First-principles data

Formula; Case; Functional; Remark; Segregation energy from a substitutional site in bulk WSi2 (negative if bound) [eV]
Sb-for-Si substitution at the (112)[1-10] symmetric tilt grain boundary in WSi2 with the C11b structure; replacing silicon 2.8 Å from the grain-boundary plane, one solute atom for every 0.82 nm²; r2SCAN; not checked against measurements; -0.43